Simulation summary

* Cu2CdSnTe4 (I-42m): r2SCAN+SOC (remark: The undoped crystal's own electrons and holes change the coefficient by 10 μV/K or more up to 10¹⁹ per cm³ at 300 K, up to 10²⁰ at 600 K and up to 10²⁰ at 900 K, and the second set's often at heavier doping and lower temperature too. Those values, of which some even have their sign reversed, hang on the gap, and on giving electrons and holes the same relaxation time. r2SCAN usually makes a gap too narrow. HSE06 gives these bands a gap of 0.51 eV) intrinsic Seebeck coefficient at 300 K with DOS scattering -98 uV/K, intrinsic Seebeck coefficient at 600 K with DOS scattering -89 uV/K
* CaSr2BN3 (P4/mmm): r2SCAN+SOC intrinsic Seebeck coefficient at 600 K with DOS scattering -1001 uV/K
* Ir5Hf3B2 (P4/mbm): r2SCAN+SOC (remark: The undoped crystal's own electrons and holes change the coefficient by 10 μV/K or more up to 10²¹ per cm³ at 300 K, up to 10²¹ at 600 K and up to 10²¹ at 900 K, and the second set's often at heavier doping and lower temperature too. Those values, of which some even have their sign reversed, hang on the overlap, and on giving electrons and holes the same relaxation time. r2SCAN can close a real gap. HSE06 gives these bands no gap) intrinsic Seebeck coefficient at 300 K with DOS scattering 7 uV/K
* NiZr2P2 (P6_3/mmc): HSE06+SOC intrinsic Seebeck coefficient at 300 K with DOS scattering -2 uV/K, intrinsic Seebeck coefficient at 600 K with DOS scattering -6 uV/K, intrinsic Seebeck coefficient at 900 K with DOS scattering -8 uV/K
* Ca3Sr2Sb4 (P2_1/c): r2SCAN+SOC (remark: The undoped crystal's own electrons and holes change the coefficient by 10 μV/K or more up to 10¹⁸ per cm³ at 300 K, up to 10²⁰ at 600 K and up to 10²⁰ at 900 K, and the second set's often at heavier doping and lower temperature too. Those values, of which some even have their sign reversed, hang on the gap, and on giving electrons and holes the same relaxation time. r2SCAN usually makes a gap too narrow. HSE06 gives these bands a gap of 0.52 eV) intrinsic Seebeck coefficient at 900 K with DOS scattering -21 uV/K
* PdCu3N (Pm-3m): HSE06+SOC intrinsic Seebeck coefficient at 300 K with DOS scattering 5 uV/K, intrinsic Seebeck coefficient at 600 K with DOS scattering -11 uV/K, intrinsic Seebeck coefficient at 900 K with DOS scattering -21 uV/K
* ScBiSe3 (R3m): HSE06+SOC intrinsic Seebeck coefficient at 900 K with DOS scattering 17 uV/K
* NbAu3Te4 (P-43m): HSE06+SOC intrinsic Seebeck coefficient at 900 K with DOS scattering 787 uV/K
* Sn4Zn2Li3 (P6_3/mmc): HSE06+SOC intrinsic Seebeck coefficient at 300 K with DOS scattering -9 uV/K
* BiScS3 (R3c): HSE06+SOC intrinsic Seebeck coefficient at 900 K with DOS scattering -266 uV/K
* ZrI2 (Pmn2_1): HSE06+SOC intrinsic Seebeck coefficient at 300 K with DOS scattering 788 uV/K
* CuAs3O8 (C2/m): HSE06+SOC intrinsic Seebeck coefficient at 600 K with DOS scattering -787 uV/K, intrinsic Seebeck coefficient at 900 K with DOS scattering -525 uV/K
* AgPSe3F6 (C2/m): r2SCAN+SOC intrinsic Seebeck coefficient at 900 K with DOS scattering -21 uV/K
* GaGeSe (R-3m): r2SCAN+SOC (remark: The undoped crystal's own electrons and holes change the coefficient by 10 μV/K or more up to 10¹⁸ per cm³ at 900 K, and the second set's often at heavier doping and lower temperature too. Those values hang on the gap, and on giving electrons and holes the same relaxation time. r2SCAN usually makes a gap too narrow. HSE06 gives these bands a gap of 0.98 eV) intrinsic Seebeck coefficient at 300 K with DOS scattering -1025 uV/K
* Cd5OS4 (I-4m2): r2SCAN+SOC (remark: The undoped crystal's own electrons and holes change the coefficient by 10 μV/K or more up to 10¹⁸ per cm³ at 900 K, and the second set's often at heavier doping and lower temperature too. Those values hang on the gap, and on giving electrons and holes the same relaxation time. r2SCAN usually makes a gap too narrow. HSE06 gives these bands a gap of 1.73 eV) intrinsic Seebeck coefficient at 600 K with DOS scattering -919 uV/K
* AgCaSeF (P4/nmm): HSE06+SOC intrinsic Seebeck coefficient at 900 K with DOS scattering -1071 uV/K